Simulation summary

* scandium indium nitride (ScInN₂) (R3̄m): GGA-PBE harmonic mean of the directional hole effective masses 0.420 m₀, G_VRH 101.1 GPa, E_VRH 255.7 GPa, C11 359.1 GPa, C12 104.9 GPa
* germanium monoxide (GeO) (P4/nmm), sheet, 5L: r2SCAN+rVV10 harmonic mean of the directional hole effective masses 1.258 m₀
* magnesium zinc oxide (MgZn₅O₆) (P31m): GGA-PBEsol harmonic mean of the directional hole effective masses 0.588 m₀, G_VRH 40.35 GPa, E_VRH 110.6 GPa, C11 198.7 GPa, C12 120.4 GPa
* Y2O2Te (I4/mmm): GGA-PBEsol harmonic mean of the directional hole effective masses 0.406 m₀
* Cd₃F₂Cl₄ (I4/mmm): GGA-PBE (remark: doubtful) harmonic mean of the directional hole effective masses 0.906 m₀
* Pb2SnSSe2 (P3m1): LAK (remark: doubtful) harmonic mean of the directional hole effective masses 0.138 m₀
* As₂SSeBrCl (Pm): r2SCAN+D3(BJ)-ATM (remark: doubtful) harmonic mean of the directional hole effective masses 1.983 m₀
* lithium tantalum niobium oxide (Li₂TaNbO₆) (R3): GGA-PBE harmonic mean of the directional hole effective masses 1.923 m₀, ΔH_mix relative to LiTaO₃ (R3c) and LiNbO₃ (R3c) 2.263 meV atom⁻¹
* cadmium mercury zinc telluride (CdHgZnTe₃) (Imm2): GGA-PBEsol (remark: doubtful: the gap is so narrow that the bands may be inverted) harmonic mean of the directional hole effective masses 0.070 m₀
* CdZnGeO₄ (Pmma): PW91 (remark: doubtful) harmonic mean of the directional hole effective masses 2.884 m₀
* Mg3ZnTeSe3 (Imma): r²SCAN (remark: doubtful) harmonic mean of the directional hole effective masses 0.572 m₀
* HfZrTiGeO₈ (I4̄): r²SCAN harmonic mean of the directional hole effective masses 2.181 m₀
* sodium lithium hydride (Na₃LiH₄) (Pm3̄m): GGA-PBE harmonic mean of the directional hole effective masses 1.022 m₀
* Al₄AsPSb₂ (Pm): PW91 harmonic mean of the directional hole effective masses 0.335 m₀, ΔH_mix relative to Al₂AsSb (Pmn21) and Al₂PSb (Pmn21) 1.689 meV atom⁻¹
* tungsten molybdenum sulfide (WMo₃S₈) (Pm): GGA-PBE harmonic mean of the directional hole effective masses 0.663 m₀
* WSSe (R3m), sheet, 3 layers: PBE+D3(BJ) harmonic mean of the directional hole effective masses 0.913 m₀
* indium gallium selenide (InGaSe₂) (P3m1), sheet, 2L: PBE+D3(BJ) harmonic mean of the directional hole effective masses 1.928 m₀
* scandium magnesium zinc oxide (Sc₄MgZnO₈) (F4̄3m): GGA-PBEsol harmonic mean of the directional hole effective masses 1.062 m₀, G_VRH 75.37 GPa, E_VRH 195.0 GPa, highest phonon frequency at q = 0 for the cell used in the calculation 619.1 cm^-1, ΔH_mix relative to Sc₂ZnO₄ (Fd3̄m) and Sc₂MgO₄ (Fd3̄m) -1.124 meV atom⁻¹, Poisson's ratio νH in the Hill approximation 0.294
* GeBiSbTe₄ (R3m): r2SCAN+rVV10 (remark: doubtful: the gap is so narrow that the bands may be inverted) harmonic mean of the directional hole effective masses 0.350 m₀
* NaGeNO (Pca21): GGA-PBE harmonic mean of the directional hole effective masses 2.902 m₀
* Zn3CdO4 (P-43m): DFT-LDA (remark: doubtful: the gap is so narrow that the bands may be inverted) harmonic mean of the directional hole effective masses 0.154 m₀
* aluminum indium gallium arsenide (Al₃InGaAs₅) (Pm): GGA-PBEsol harmonic mean of the directional hole effective masses 0.166 m₀, ΔH_mix relative to In₄GaAs₅ (R3m) and Al₄GaAs₅ (R3m) 5.660 meV atom⁻¹
* MgZnSiO4 (Imma): GGA-PBEsol harmonic mean of the directional hole effective masses 1.119 m₀
* InGaAl₂Sb₂As₂ (Pm): DFT-LDA (remark: doubtful: the gap is so narrow that the bands may be inverted) harmonic mean of the directional hole effective masses 0.223 m₀
* boron nitride (BN) (P6̄m2): GLLB-SC (remark: doubtful) harmonic mean of the directional hole effective masses 1.636 m₀
* Sc₂InGaSi₄O₁₄ (C2): GGA-PBEsol harmonic mean of the directional hole effective masses 2.323 m₀, ΔH_mix relative to ScInSi₂O₇ (C2) and ScGaSi₂O₇ (C2) 6.930 meV atom⁻¹
* CaMgH4 (P21/m): SCAN harmonic mean of the directional hole effective masses 1.010 m₀
* InGaAl2Sb4 (I-42m): GGA-PBE harmonic mean of the directional hole effective masses 0.073 m₀, G_VRH 26.65 GPa, E_VRH 67.02 GPa, highest phonon frequency at q = 0 for the cell used in the calculation 307.6 cm^-1, ΔH_mix relative to InAlSb₂ (P4̄m2) and GaAlSb₂ (P4̄m2) -0.546 meV atom⁻¹, Poisson's ratio νH in the Hill approximation 0.257
* 3R-tungsten disulfide, sheet, 2L: optB88-vdW harmonic mean of the directional hole effective masses 0.885 m₀
* zirconium tin sulfide (ZrSn₃S₈) (C2/m): r2SCAN+D3(BJ) harmonic mean of the directional hole effective masses 0.741 m₀
* Al₇P₃Sb₂As₂ (P1): vdW-DF-cx harmonic mean of the directional hole effective masses 0.320 m₀
* Hf₃ZrSSe₇ (Cm): PW91 (remark: doubtful: the gap is so narrow that the bands may be inverted) harmonic mean of the directional hole effective masses 0.295 m₀